optB88-vdW on rev-vdW-DF2 geometries gives an ordered monolayer of the thiol C6HF5S (R-SH → RS* + ½ H2, R = pentafluorophenyl) on pristine Cu(111) (surface density 2.6 molecules per nm², 1 in each cell) (remark: not checked against measurements; without the metal adatoms that real thiolates bind) a reaction energy per molecule (from the uncoated surface and the gas, negative if favourable) of -1.46 eV.